{"formula": "VRu3", "sg": "Pm-3m", "xc": "PBEsol+DMFT", "largest long-lived d-shell local moment in the paramagnetic state [μB]": 0.134, "maximum instantaneous local moment of a d shell [μB]": 1.836, "mass enhancement m*/m": 1.226}
{"formula": "ordered AlSb0.5As0.5", "sg": "P-6m2", "case": "3/3 SL", "xc": "PBEsol", "incompressibility [GPa]": 76}
{"formula": "Ti4Mn3Rh", "sg": "P4/mmm", "xc": "LAK", "mean density of states in a window of roughly ±0.4 eV centred on EF [states/eV per atom]": 0.880}
{"formula": "aluminum monosulfide (AlS)", "sg": "I4/mmm", "xc": "PBEsol", "E_form [eV atom⁻¹]": -0.77}
{"formula": "HfTiS4", "sg": "P-3m1", "case": "4 + 4 superlattice", "xc": "HSE06+D3", "electron band mass [m₀]": 0.93}
{"formula": "Cu3Ag3Al2", "sg": "P21/m", "case": "2/2 SL", "xc": "HSE06", "mean density of states in a window of roughly ±0.4 eV centred on EF [states/eV per atom]": 0.253}
{"formula": "BaPbZn2Sb2F2", "sg": "P21/m", "case": "2/2 SL", "xc": "PET-MAD-S 1.6 (machine-learned potential)", "atomic volume [Å3/atom]": 23.4}
{"formula": "Mg4Ru2CuAg", "sg": "P4/mmm", "case": "3 + 3 superlattice", "xc": "PBEsol", "atomic volume [Å3/atom]": 15.3}